trigonal V7S8 in P-3m1, No. 164, spin polarisation off
functional: GGA-PBE
bulk modulus B: 142 GPa

cubic Th6PbSnC2 in Fm-3m, No. 225
functional: r²SCAN
bulk modulus B: 93 GPa

tetragonal NaCuSe in P4/nmm, No. 129
functional: r²SCAN+rVV10
bulk modulus B: 49 GPa

VMnSi4 in P4/mmm
functional: GGA-PBE
bulk modulus B: 180 GPa